Calculated properties

compound & space group & system & method & remark & result \\
\hline
TaSnSi2CGe3 & Cm & - & LDA & doubtful: it includes the strain energy of another functional's geometry & formation energy 0.42 eV/atom \\
TaTe2H & R3m & - & SOGGA11-X & - & calculated lowest direct band-gap energy E_dir 3.872 eV \\
WIr2In & P4/mmm & - & PBEsol & without LO-TO splitting & maximum zone-center phonon frequency (no LO-TO splitting) 204 cm⁻¹ \\
LaCu2InO4 & P-3m1 & -3% biaxial strain in the (0001) plane & HSE06 & without LO-TO splitting & maximum zone-center phonon frequency (no LO-TO splitting) 716 cm⁻¹ \\
PtAlSn & F-43m & - & PBEsol & - & calculated energy gap 0.00 eV \\
SrCaIr4Ge4 & Cmmm & - & PET-OMAD-S (machine-learned potential) & - & formation energy -0.67 eV/atom \\
TaNbGe & Fmmm & -2% uniaxial strain along [001] & r2SCAN & - & atomic volume 16.7 A^3/atom \\
Ti2Ta2C3 & C2/m & - & HSE06 & - & Debye temperature (elastic) 573.9 K \\